TiSnO4 [Pmma], 2 + 2 superlattice / PBEsol / mean Sn–neighbor distance (6 nearest neighbors) 2.055 angstrom
Mg₃Sn₃S₄Se₂ [P2/c, monoclinic], periodic 2/2 multilayer / PBE / mean Sn–neighbor distance (6 nearest neighbors) 2.957 angstrom / mean Mg–neighbor distance (6 nearest neighbors) 2.732 angstrom
Sn₄S₄SeTe₃ [Cm, monoclinic] / PBEsol / mean Sn–neighbor distance (6 nearest neighbors) 2.745 angstrom